Crystal; System; Functional; Quadrupole coupling eQVzz/h of ²⁷Al [MHz]; Net spin on the atom (in its Voronoi cell) [electrons]
sapphire (Al2O3); point defect Be_Al, charge +1, spin 1, about C1 symmetry, nucleus: Al with 6 O at 1.82 to 1.98 Å, 1.89 Å from the atom with the most spin; DD-PBE0 on HSE06 geometries; -2.94; -0.008